{"compound": "W3MoCr2", "space_group": "P4/mmm", "system": "(110) surface, 6.5 Å film", "method": "LDA", "remark": "doubtful: it includes the strain energy of another functional's geometry", "surface formation energy [J/m^2]": 3.55}
{"compound": "HfSn₂Pt₂S₁₀", "space_group": "#156", "system": "neutral copper interstitial, 45-atom cell", "method": "HSE06", "remark": "doubtful", "total spin moment ms of the cell [μB]": 0.500, "highest spin magnetic moment among all atomic sites [μB]": 0.078}
{"compound": "Hf₂TiPt₂NiAl₃", "space_group": "#38", "method": "PBEsol", "B0 [GPa]": 167}
{"compound": "InGa₅P₆", "space_group": "#6", "system": "neutral gallium-on-phosphorus antisite defect (site 1 of 6), 24-atom cell, from the pure elements", "method": "HSE06", "remark": "doubtful: it includes the strain energy of another functional's geometry", "energy of formation [eV]": 2.71}